DFT results

Ia-3 Lu2O3(110) on P-43m Cu3NbSe4(110) by r²SCAN+rVV10 with HSE06 band edges => valence band offset of Lu2O3 with respect to Cu3NbSe4 -1.68 eV, conduction band offset of Lu2O3 with respect to Cu3NbSe4 1.88 eV
B2 TiCo in Pm-3m, partner: MgO(001) by r²SCAN+rVV10 => r2SCAN+rVV10 work of adhesion to MgO(001) 2.40 J/m^2, wetting ratio with the (001) surface of MgO calculated using r2SCAN with rVV10 nonlocal correlation 0.40
P42/mnm TiO2(100)/P4/nmm PbBrF(001) stack by r²SCAN+rVV10 => W_sep 0.210 J/m^2, shortest interatomic distance across the interface 3.14 Å, interfacial dipole shift 0.0438 eV
P63/mmc BN(0001) on a Pnma GeSe(001) substrate, fit 2 by r²SCAN+rVV10 with HSE06 band edges => valence band offset of BN with respect to GeSe -2.10 eV, conduction band offset of BN with respect to GeSe 2.09 eV